Simulation summary

Formula; Space group; Case; Method; Remark; Result
L12 CoPt₃; -; dilute-limit Al incorporation; r2SCAN; it replaces Co; "dissolution enthalpy under solute-saturated conditions 0.23 eV; volume change 1.0 Å³ per solute atom"
ZrCuGe₂; P4/nmm; dilute-limit Te incorporation; r2SCAN; it replaces Ge; "dissolution enthalpy under solute-saturated conditions 0.70 eV; volume change 8.5 Å³ per solute atom"
Mn₇Pd₉; I4/mmm; dilute-limit Rh incorporation; r2SCAN; it replaces Pd; "dissolution enthalpy under solute-saturated conditions 0.22 eV; volume change -1.2 Å³ per solute atom"
Co₂AlSi₂; P3̄m1; dilute-limit Ga incorporation; r2SCAN; it replaces Al; "dissolution enthalpy under solute-saturated conditions 0.30 eV; volume change 0.5 Å³ per solute atom"
Nb₂AlC MAX phase; P6₃/mmc; dilute N_C; r2SCAN; -; "dissolution enthalpy under solute-saturated conditions 0.90 eV; volume change 0.8 Å³ per solute atom"
WC-type NbN; P6̄m2; dilute-limit Ir incorporation; r2SCAN; it replaces Nb; "dissolution enthalpy under solute-saturated conditions 3.52 eV; volume change 0.4 Å³ per solute atom"
TiNiSi-type MnCoSi; -; dilute-limit Ta incorporation; r2SCAN; it replaces Mn; "dissolution enthalpy under solute-saturated conditions 0.71 eV; volume change 6.2 Å³ per solute atom; magnetic moment m of the solute 0.1 μB"
WMo; Fd-3m; dilute Sn solute; r2SCAN; it replaces W; "dissolution enthalpy under solute-saturated conditions 1.25 eV; volume change 3.6 Å³ per solute atom; binding energy Eb of the most strongly bound adjacent solute–vacancy pair 0.87 eV"